Relaxed structures from a DFT study of Zr on Si's site next to Zr on Si's site in SiO2 (P3221)

They can include metastable forms and reference structures, such as a clean host or a free molecule. Learned potentials proposed many of the starting structures, and made any amorphous part.

A periodic cell (O96Si46Zr2, charge -1, net moment 1 μB), relaxed in HSE06:
144
Lattice="-12.2981 4.2602 0 -2.4596 -12.7805 0 7.3788 4.2602 10.8321" pbc="T T T"
Si -8.404 -6.277 0.004
Si -1.222 -2.057 0.02
Si -11.033 -2.047 0.018
Si -6.122 -1.961 0.004
Si -3.723 -6.028 0.142
O -6.94 -5.954 0.598
O -11.528 -5.932 0.56
O -2.196 -5.867 0.647
O -7.103 2.465 0.639
O -4.624 -10.283 0.653
O -4.68 -1.753 0.687
O -9.593 -1.749 0.681
O -12.066 2.461 0.654
O -7.132 -2.498 1.14
O -9.578 1.757 1.115
O -4.63 1.75 1.11
O -9.253 -6.879 1.247
O -12.036 -2.484 1.195
O -2.234 -2.514 1.195
O -2.212 -11.012 1.41
O -4.545 -6.449 1.472
Si -10.757 -6.595 1.776
Si -1.227 -6.514 1.765
Si -3.689 -2.278 1.846
Si -8.567 -2.237 1.823
Si -11.021 1.992 1.783
Si -6.067 2.01 1.785
Si -3.702 -10.772 1.895
Si -6.086 -6.392 1.895
O -11.479 -7.941 2.324
O -1.773 -7.887 2.427
O -6.59 -7.817 2.434
O -11.519 0.61 2.44
O -9.07 -3.612 2.49
O -4.236 -3.64 2.508
O -1.838 0.631 2.468
O -6.571 0.653 2.487
O 1.375 -1.128 2.919
O -5.962 3.157 2.914
O -3.704 -9.622 3.036
O -10.742 -5.586 3.033
O -1.124 -5.411 2.96
O -3.61 -1.185 3.032
O -8.449 -1.101 2.96
O -6.206 -5.304 3.083
Si -9.966 4.284 3.511
Si -7.497 -8.489 3.582
Si -2.679 -8.515 3.607
Si -9.969 -4.319 3.627
Si -0.149 -4.302 3.587
Si -7.516 0.024 3.635
Si -5.165 -4.231 3.693
Si -2.676 -0.036 3.658
O -11.082 -3.288 4.174
O 1.415 1.168 4.175
O -8.442 -7.394 4.288
O -3.562 -7.354 4.267
O -1.023 -3.148 4.29
O -8.458 1.16 4.282
O -6.046 -3.073 4.356
O -3.593 1.085 4.353
O -1.72 -9.161 4.739
O 0.809 -4.98 4.692
O -1.653 -0.645 4.745
O -9.045 3.681 4.687
O -4.035 3.658 4.673
O -9.013 -4.859 4.812
O -4.224 -4.897 4.822
O -6.588 -0.594 4.793
Si 1.25 -6.398 5.306
Si -8.534 -6.263 5.438
Si -3.659 -6.27 5.442
Si -1.11 -2.002 5.418
Si 1.298 2.245 5.366
Si -8.493 2.344 5.38
Si -3.556 2.309 5.402
Si -6.108 -1.951 5.512
O -9.537 -2.059 5.819
O -7.015 2.669 5.93
O -2.087 2.495 6.028
O 2.738 2.499 6.04
O -7.085 -6.046 6.098
O -2.21 -6.005 6.089
O -4.636 -1.752 6.14
O 0.337 -1.722 6.073
O 0.262 -6.797 6.514
O 0.315 1.699 6.53
O -4.647 -6.869 6.567
O -2.132 -2.481 6.563
O 2.832 -2.358 6.6
O -4.543 1.972 6.612
O -7.11 6.024 6.575
O -7.126 -2.428 6.66
Si -8.67 -2.385 7.147
Si -6.066 2.07 7.104
Si -6.087 -6.601 7.234
Si -1.159 -6.502 7.205
Si -3.583 -2.301 7.234
Si 1.358 -2.184 7.24
Si -1.121 1.971 7.21
Si 3.728 1.993 7.209
O -6.582 0.625 7.499
O -9.075 -3.824 7.779
O -4.026 -3.746 7.788
O 0.868 -3.596 7.837
O -1.664 -7.866 7.891
O -1.676 0.614 7.881
O 3.218 0.613 7.861
O -4.217 4.822 7.862
O 3.327 -5.523 8.219
O -1.015 -5.358 8.325
O -5.926 -5.516 8.394
O -3.486 -1.211 8.426
O 1.372 -1.09 8.426
O -6.108 3.083 8.374
O -1.024 3.101 8.359
O 3.758 3.084 8.396
Si -5.021 -4.302 8.948
Si 2.295 -8.582 8.999
Si -0.06 -4.244 8.984
Zr 4.575 -4.179 9.006
Si -5.143 4.195 9.028
Si -0.151 4.276 9.026
Si -2.567 -0.048 9.064
Si 2.276 0.084 9.064
O -5.965 -3.136 9.428
O -0.978 -3.103 9.649
O 1.31 1.259 9.603
O -1.122 5.4 9.641
O 1.401 -7.414 9.65
O -3.508 1.073 9.723
O -6.061 5.326 9.713
O 3.386 -2.855 9.851
O 0.828 -4.905 10.148
O -4.104 -4.873 10.161
O -1.602 -0.651 10.209
O -4.178 3.563 10.15
O 5.659 3.57 10.174
O 0.751 3.705 10.236
O 3.163 -0.355 10.34
O -6.404 0.139 10.478
Si 1.324 -6.286 10.798
Zr -6.037 -1.727 10.813
Si -1.175 6.518 10.807

A periodic cell (O96Si46Zr2, charge +1, net moment 1 μB), relaxed in HSE06:
144
Lattice="-12.2981 4.2602 0 -2.4596 -12.7805 0 7.3788 4.2602 10.8321" pbc="T T T"
Si -3.57 -6.211 0.009
Si -13.237 -6.126 0.071
Si -1.246 -1.976 0.085
O -4.676 -10.534 0.21
O -11.707 -5.975 0.509
O -6.956 -6.039 0.547
O -2.112 -5.82 0.578
O -9.512 -1.707 0.649
O -4.669 -1.726 0.62
O -7.199 2.404 0.708
O 0.122 -1.491 0.828
O -7.088 -2.518 1.113
O -11.969 -2.416 1.144
O -9.73 1.703 1.069
O -4.673 1.738 1.084
O -9.356 -6.735 1.225
O -4.516 -6.737 1.223
O -2.279 -2.517 1.176
Zr -1.037 1.064 1.189
O -1.813 -10.741 1.39
Si -1.147 -6.43 1.722
Si -10.844 -6.491 1.785
Si -6.028 -6.53 1.774
Si -3.759 -2.322 1.809
Si -8.517 -2.245 1.799
Si -6.099 1.97 1.805
Si -11.075 2.072 1.851
O -1.768 -7.835 2.188
O -4.28 -3.74 2.344
O -11.448 -7.853 2.398
O -6.522 -7.948 2.358
O -9.04 -3.621 2.446
O 0.607 -3.529 2.463
O -6.528 0.594 2.51
O -4.159 -10.208 2.606
O -1.665 0.057 2.68
O -10.892 -5.379 2.948
O -5.977 3.129 2.917
O -6.076 -5.46 2.984
O -1.095 -5.43 2.984
O -8.419 -1.145 2.972
O 1.465 -1.085 2.982
O -3.771 -1.326 3.081
Zr -2.905 -8.732 3.432
Si -7.449 -8.547 3.541
Si -5.159 -4.282 3.59
Si -0.208 -4.267 3.65
Si -9.957 -4.246 3.613
Si -7.49 -0.021 3.649
Si -9.856 4.296 3.602
Si -2.794 -0.259 3.79
O -8.326 -7.383 4.218
O -6.073 -3.122 4.226
O -3.883 -7.352 4.333
O -10.882 -3.116 4.281
O -3.641 1.02 4.273
O -8.432 1.129 4.267
O 1.5 1.118 4.316
O -1.191 -3.214 4.365
O 0.824 -4.869 4.733
O -4.033 3.575 4.663
O -8.894 3.659 4.716
O -1.711 -9.267 4.828
O -9.042 -4.909 4.762
O -4.187 -4.804 4.766
O -6.598 -0.642 4.838
O -1.994 -0.809 5.063
Si -8.483 -6.282 5.38
Si -3.724 -6.189 5.441
Si 1.307 -6.245 5.423
Si -6.09 -2.048 5.434
Si -3.586 2.205 5.373
Si -8.486 2.266 5.408
Si 1.376 2.201 5.504
Si -1.272 -2.149 5.571
O -2.195 -6.068 5.93
O -2.06 2.382 5.901
O -7.074 -5.955 6.085
O -9.566 -1.753 6.14
O -4.627 -1.841 6.081
O 0.211 -1.795 6.077
O -7.04 2.49 6.072
O 2.811 2.515 6.159
O 0.255 -6.727 6.544
O 2.735 -2.432 6.525
O -7.032 5.917 6.503
O -7.101 -2.56 6.587
O 0.361 1.66 6.635
O -4.547 1.877 6.622
O -4.618 -6.54 6.739
O -2.202 -2.713 6.763
Si -1.221 -6.495 7.142
Si 1.283 -2.253 7.191
Si 3.853 1.898 7.221
Si -1.129 1.956 7.172
Si -6.022 2.073 7.244
Si -6.118 -6.413 7.295
Si -3.667 -2.292 7.302
Si -8.521 -2.233 7.267
O -1.723 -7.856 7.834
O 0.789 -3.647 7.827
O 3.28 0.531 7.836
O -1.684 0.619 7.86
O -6.502 0.69 7.9
O -4.143 4.95 7.875
O 3.245 -7.838 8.001
O -4.31 -3.583 8
O -1.202 -5.322 8.252
O -1.125 3.146 8.261
O 3.949 -5.354 8.391
O -3.557 -1.109 8.391
O 1.34 -1.143 8.357
O -6.012 3.216 8.391
O -6.177 -5.341 8.508
O 4.048 2.932 8.451
Si -0.23 -4.236 8.929
Si 2.239 -8.524 9.038
Si -7.421 0.043 9.047
Si -2.597 0.011 9.039
Si 2.292 -0.018 8.994
Si -5.05 4.325 9.043
Si -0.203 4.267 8.964
Si -5.187 -4.248 9.156
O 1.082 -7.528 9.533
O -1.1 -3.084 9.632
O 1.39 1.163 9.605
O -1.15 5.377 9.645
O 3.923 -3.119 9.735
O -3.506 1.174 9.68
O -5.935 5.511 9.729
O -6.109 -3.147 9.919
O 0.654 -4.944 10.075
O 0.721 3.625 10.121
O -4.195 -4.909 10.235
O -6.429 -0.565 10.168
O -1.643 -0.605 10.19
O 3.188 -0.63 10.181
O -4.106 3.691 10.178
O 5.61 3.786 10.385
Si 1.136 -6.346 10.651
Si -1.074 -1.979 10.808
Si -3.575 2.31 10.819
Si 1.268 2.264 10.775
Si -1.246 6.46 10.831

A periodic cell (O96Si46Zr2), relaxed in HSE06:
144
Lattice="-12.2981 4.2602 0 -2.4596 -12.7805 0 7.3788 4.2602 10.8321" pbc="T T T"
Si -3.572 -6.239 0.028
Si -1.241 -1.991 0.077
O -4.715 -10.403 0.18
O -11.696 -5.938 0.507
O -6.964 -6.05 0.571
O -2.101 -5.877 0.574
O -4.656 -1.751 0.644
O -9.502 -1.74 0.616
O -7.136 2.422 0.639
O -12.099 2.566 0.735
O -7.085 -2.532 1.105
O -11.945 -2.436 1.135
O -9.621 1.735 1.134
O -4.645 1.718 1.075
O -1.738 -10.98 1.234
O -9.368 -6.754 1.234
O -4.519 -6.735 1.249
O -2.259 -2.548 1.196
Zr -3.635 -11.221 1.562
Si -1.122 -6.463 1.721
Si -10.861 -6.489 1.781
Si -6.027 -6.53 1.803
Si -3.733 -2.354 1.824
Si -8.515 -2.253 1.787
Si -11.034 2.037 1.831
Si -6.078 1.97 1.77
O -1.707 -7.853 2.237
O -4.272 -3.779 2.345
O -11.459 -7.852 2.4
O -6.532 -7.946 2.376
O -9.037 -3.617 2.462
O 0.744 -3.587 2.494
O -1.813 -0.008 2.485
O -6.546 0.602 2.473
O -8.424 -1.136 2.946
O -5.972 3.117 2.897
O -3.922 -9.979 2.983
O -6.081 -5.452 3.01
O -10.887 -5.383 2.953
O -1.063 -5.419 2.956
O 1.418 -1.078 2.951
O -3.801 -1.408 3.139
Si -7.451 -8.565 3.547
Zr -2.842 -8.548 3.65
Si -9.953 -4.259 3.623
Si -5.172 -4.257 3.6
Si -0.158 -4.278 3.633
Si -7.501 -0.004 3.621
Si -9.917 4.309 3.576
Si -2.798 -0.281 3.715
O -8.342 -7.41 4.225
O -6.1 -3.078 4.188
O -3.627 1.001 4.237
O -8.445 1.147 4.235
O -1.128 -3.189 4.313
O -10.879 -3.138 4.305
O 1.444 1.168 4.256
O -4.031 -7.21 4.372
O -4.057 3.546 4.678
O -8.981 3.662 4.72
O -9.035 -4.932 4.765
O 0.814 -4.894 4.762
O -4.23 -4.695 4.843
O -6.608 -0.613 4.82
O -1.636 -9.183 5.028
O -1.899 -0.76 4.958
Si -8.471 -6.304 5.384
Si 1.3 -6.267 5.448
Si -6.097 -2.022 5.414
Si -3.587 2.166 5.358
Si -8.514 2.273 5.389
Si -3.776 -6.097 5.492
Si -1.215 -2.103 5.499
Si 1.372 2.182 5.517
O -2.212 -6.078 5.895
O -2.097 2.359 5.966
O -7.046 -5.979 6.059
O -4.637 -1.827 6.078
O 0.256 -1.765 6.051
O 2.843 2.379 6.127
O -7.065 2.492 6.052
O -9.577 -1.765 6.16
O 2.741 -2.465 6.524
O -6.987 5.896 6.533
O 0.231 -6.739 6.556
O -7.107 -2.549 6.559
O 0.353 1.59 6.626
O -4.586 1.801 6.574
O -2.162 -2.65 6.68
O -4.603 -6.495 6.817
Si -1.251 -6.49 7.129
Si -3.634 -2.321 7.25
Si 1.291 -2.254 7.187
Si -1.126 1.908 7.186
Si 3.881 1.855 7.231
Si -6.043 2.044 7.216
Si -6.129 -6.406 7.312
Si -8.519 -2.258 7.274
O 0.759 -3.636 7.816
O -1.749 -7.834 7.852
O -4.169 -3.706 7.863
O 3.339 0.485 7.873
O -1.678 0.565 7.871
O -6.542 0.677 7.897
O -4.155 4.963 7.894
O 3.256 -7.876 7.973
O -1.264 -5.278 8.194
O -1.086 3.095 8.282
O 3.945 -5.38 8.398
O -3.539 -1.183 8.397
O 1.362 -1.153 8.361
O 4.002 2.944 8.406
O -5.998 3.187 8.356
O -6.188 -5.301 8.486
Si -0.277 -4.227 8.902
Si 2.269 -8.564 9.043
Si -2.604 -0.035 9.043
Si 2.319 -0.038 9.011
Si -0.195 4.243 8.979
Si -5.077 4.311 9.043
Si -5.101 -4.252 9.052
Si -7.444 0.027 9.062
O 1.114 -7.543 9.514
O -1.119 -3.063 9.622
O 1.415 1.152 9.606
O 3.887 -3.133 9.735
O -5.91 -3.01 9.655
O -3.519 1.14 9.657
O -1.16 5.329 9.675
O -6.009 5.444 9.723
O 0.558 -4.979 10.042
O 0.755 3.615 10.123
O -4.175 -4.931 10.181
O -6.466 -0.553 10.209
O -1.652 -0.609 10.219
O 3.187 -0.649 10.215
O -4.109 3.661 10.154
O 5.615 3.706 10.326
Si 1.133 -6.352 10.612
Si -1.081 -1.988 10.826
Si -5.825 -1.899 10.818
Si 1.292 2.25 10.782
Si -3.573 2.284 10.793
Si -1.212 6.461 10.82

A periodic cell (O96Si46Zr2, charge -1, net moment 1 μB), relaxed in HSE06:
144
Lattice="-12.2981 4.2602 0 -2.4596 -12.7805 0 7.3788 4.2602 10.8321" pbc="T T T"
Si -8.609 2.189 0.046
O -4.705 -10.399 0.087
Si -1.266 -2.01 0.073
Si -13.317 -6.079 0.169
O -6.986 -6.063 0.543
O -11.734 -5.953 0.514
O -2.108 -5.706 0.53
O -9.496 -1.673 0.626
O -4.676 -1.73 0.646
O -7.15 2.398 0.687
O -12.105 2.476 0.711
O -7.1 -2.552 1.08
O -11.959 -2.315 1.108
O -4.638 1.716 1.086
O -9.392 -6.755 1.233
O -4.521 -6.699 1.188
O -2.296 -2.584 1.17
O -9.632 1.669 1.178
Zr -3.699 -11.42 1.477
O -1.837 -10.435 1.528
Si -1.157 -6.369 1.667
Si -10.89 -6.488 1.777
Si -6.025 -6.543 1.757
Si -3.756 -2.355 1.823
Si -8.519 -2.246 1.775
Si -11.056 2.009 1.846
Si -6.059 1.966 1.796
O -1.781 -7.762 2.037
O -6.518 -7.963 2.328
O -4.318 -3.782 2.309
O -11.487 -7.847 2.401
O -9.071 -3.608 2.429
O -6.518 0.601 2.515
O 0.717 -3.58 2.565
O -1.712 -0.206 2.581
O 1.402 -1.075 2.927
O -5.96 3.129 2.909
O -6.1 -5.483 2.976
O -10.896 -5.386 2.955
O -1.101 -5.399 2.96
O -8.391 -1.157 2.954
O -3.959 -10.176 3.06
O -3.832 -1.429 3.148
Zr -2.789 -8.761 3.402
Si -7.408 -8.563 3.533
Si -9.963 -4.255 3.608
Si -5.164 -4.315 3.579
Si -7.471 -0.035 3.645
Si -9.927 4.29 3.575
Si -0.207 -4.283 3.677
Si -2.784 -0.331 3.74
O -8.267 -7.389 4.227
O -6.082 -3.163 4.236
O -3.618 0.97 4.221
O -3.902 -7.396 4.324
O -10.882 -3.133 4.297
O -8.428 1.087 4.285
O 1.456 1.102 4.329
O -1.196 -3.222 4.372
O -9.022 -4.919 4.735
O -4.179 -4.831 4.741
O -4.015 3.543 4.651
O -8.955 3.618 4.669
O 0.767 -4.909 4.8
O -6.58 -0.674 4.825
O -1.552 -9.179 4.874
O -2.024 -0.823 5.078
Si -3.546 2.155 5.315
Si -8.437 -6.275 5.373
Si -3.725 -6.24 5.397
Si -6.093 -2.083 5.438
Si -8.51 2.257 5.392
Si 1.288 -6.283 5.456
Si 1.405 2.229 5.488
Si -1.293 -2.154 5.572
O -2.187 -6.11 5.881
O -2.086 2.33 5.98
O -7.037 -5.894 6.071
O -4.644 -1.892 6.112
O -9.579 -1.776 6.148
O 0.194 -1.805 6.079
O 2.882 2.439 6.098
O -7.069 2.52 6.05
O 2.716 -2.443 6.517
O -4.574 1.817 6.524
O -6.967 5.918 6.51
O 0.249 -6.771 6.584
O -7.121 -2.574 6.583
O 0.398 1.715 6.65
O -4.595 -6.505 6.745
O -2.21 -2.728 6.774
Si -1.245 -6.499 7.122
Si 1.27 -2.244 7.193
Si 3.9 1.89 7.205
Si -1.097 1.955 7.196
Si -6.015 2.065 7.184
Si -6.092 -6.35 7.298
Si -3.664 -2.289 7.334
Si -8.531 -2.239 7.286
O 3.327 0.521 7.826
O -6.524 0.699 7.848
O -1.745 -7.827 7.872
O 0.779 -3.62 7.869
O -1.575 0.607 7.926
O -4.158 5.02 7.859
O 3.242 -7.833 8.024
O -4.279 -3.538 8.114
O -1.262 -5.264 8.163
O 1.337 -1.101 8.324
O -1.119 3.149 8.289
O -5.956 3.203 8.331
O 3.937 -5.314 8.352
O -3.529 -1.051 8.355
O 4.028 2.955 8.401
O -6.156 -5.281 8.509
Si -0.299 -4.221 8.911
Si 2.306 0.006 8.966
Si -7.41 0.054 9.028
Si -0.212 4.275 8.993
Si -5.069 4.36 9.007
Si 2.248 -8.542 9.073
Si -2.573 0.036 9.051
Si -5.199 -4.206 9.245
O 1.056 -7.559 9.529
O -1.159 -3.052 9.609
O 1.415 1.202 9.572
O 3.958 -3.084 9.718
O -3.478 1.226 9.651
O -1.169 5.369 9.684
O -6.041 5.468 9.677
O -6.1 -3.129 10.025
O 0.49 -4.984 10.07
O -6.389 -0.56 10.097
O 0.719 3.637 10.149
O -4.078 3.749 10.124
O -1.679 -0.595 10.243
O 3.162 -0.617 10.164
O -4.215 -4.933 10.296
O 5.582 3.708 10.366
Si 1.137 -6.342 10.616
Si -1.112 -1.987 10.822
Si 3.825 -1.918 10.825
Si 1.28 2.267 10.775
Si -3.562 2.373 10.782

A periodic cell (O96Si46Zr2), relaxed in HSE06:
144
Lattice="-12.2981 4.2602 0 -2.4596 -12.7805 0 7.3788 4.2602 10.8321" pbc="T T T"
Si -8.404 -6.274 0.005
Zr -13.339 -6.097 0.022
Si -11.039 -2.061 0.016
Si -1.21 -2.052 0.009
Si -6.118 -1.921 0.006
Si -3.741 -5.952 0.119
O -4.601 -10.329 0.639
O -6.95 -5.937 0.608
O -2.194 -5.916 0.586
O -12.052 2.461 0.64
O -7.095 2.481 0.637
O -11.555 -5.866 0.711
O -9.622 -1.77 0.718
O -4.678 -1.729 0.7
O -12.09 -2.564 1.128
O -7.134 -2.475 1.128
O -4.627 1.737 1.103
O -9.567 1.768 1.128
O -9.268 -6.888 1.233
O -2.226 -2.514 1.177
O -2.194 -11.069 1.399
O -4.546 -6.464 1.418
Si -1.241 -6.513 1.752
Si -3.678 -2.281 1.84
Si -8.558 -2.237 1.835
Si -11.019 1.993 1.78
Si -6.062 2.011 1.782
Si -3.691 -10.811 1.89
Si -10.723 -6.596 1.864
Si -6.079 -6.399 1.885
O -11.475 -7.941 2.365
O -1.798 -7.903 2.368
O -6.573 -7.83 2.413
O -11.513 0.61 2.438
O -4.206 -3.662 2.481
O -9.025 -3.627 2.501
O -1.815 0.592 2.463
O -6.58 0.663 2.494
O -1.112 -5.413 2.931
O 1.355 -1.119 2.91
O -5.95 3.16 2.908
O -3.677 -9.653 3.021
O -8.449 -1.1 2.975
O -10.659 -5.613 3.13
O -6.167 -5.325 3.083
O -3.586 -1.213 3.05
Si -9.996 4.283 3.529
Si -7.48 -8.488 3.571
Si -2.673 -8.523 3.585
Si -0.14 -4.305 3.583
Si -7.51 0.025 3.646
Si -9.893 -4.314 3.669
Si -5.128 -4.244 3.676
Si -2.65 -0.06 3.665
O -3.55 -7.354 4.24
O -11 -3.276 4.208
O 1.391 1.181 4.171
O -8.416 -7.378 4.27
O -1.02 -3.164 4.296
O -6.007 -3.074 4.322
O -3.556 1.078 4.347
O -8.441 1.157 4.324
O -1.695 -9.14 4.714
O 0.814 -4.987 4.689
O -9.115 3.667 4.726
O -4.018 3.656 4.662
O -4.192 -4.898 4.816
O -1.62 -0.655 4.756
O -6.577 -0.605 4.796
O -8.925 -4.827 4.853
Si 1.278 -6.382 5.333
Si -8.496 -6.267 5.443
Si -3.628 -6.276 5.427
Si -1.082 -2.015 5.424
Si -3.536 2.307 5.388
Si 1.304 2.265 5.362
Si -8.486 2.36 5.398
Si -6.074 -1.967 5.485
O -9.525 -1.977 5.901
O -7.005 2.767 5.897
O -2.082 2.51 6.039
O 2.755 2.501 6.02
O -7.045 -6.087 6.101
O -2.172 -6.011 6.061
O -4.614 -1.755 6.135
O 0.379 -1.761 6.069
O 0.288 -6.804 6.528
O 0.326 1.736 6.535
O -4.598 -6.873 6.569
O -7.089 -2.478 6.632
O -2.099 -2.477 6.582
O -4.547 1.961 6.582
O -7.094 6.023 6.56
O 2.893 -2.367 6.672
Si -8.618 -2.463 7.144
Si -6.059 2.145 7.055
Si -6.041 -6.625 7.234
Si -1.14 -6.496 7.199
Si -3.56 -2.296 7.23
Si -1.11 1.994 7.221
Si 3.74 1.988 7.19
Si 1.385 -2.165 7.265
O -6.679 0.722 7.422
O -9.073 -3.887 7.747
O -4.012 -3.738 7.794
O 3.225 0.609 7.843
O -1.658 -7.847 7.897
O 0.948 -3.589 7.886
O -1.659 0.625 7.882
O -4.157 4.802 7.88
O 3.478 -5.676 8.34
O -0.989 -5.333 8.302
O -5.907 -5.519 8.385
O -3.485 -1.209 8.429
O 1.363 -1.046 8.427
O -6.084 3.099 8.364
O -1.021 3.119 8.375
O 3.757 3.061 8.394
Zr 4.368 -4.027 8.814
Si -5.004 -4.314 8.935
Si 2.292 -8.606 8.989
Si -0.034 -4.243 8.995
Si -5.116 4.205 9.034
Si -0.15 4.303 9.032
Si -2.557 -0.04 9.053
Si 2.269 0.136 9.057
O -5.966 -3.134 9.416
O 1.41 -7.421 9.625
O 1.311 1.32 9.582
O -1.125 5.436 9.632
O -0.954 -3.103 9.654
O 3.332 -2.693 9.742
O -3.516 1.073 9.704
O -6.044 5.339 9.694
O 0.862 -4.919 10.146
O -4.121 -4.845 10.187
O -1.619 -0.654 10.213
O -6.696 -0.195 10.212
O -4.185 3.562 10.178
O 5.673 3.579 10.167
O 0.75 3.751 10.254
O 3.153 -0.266 10.36
Si 1.334 -6.313 10.794
Si -1.172 6.535 10.816
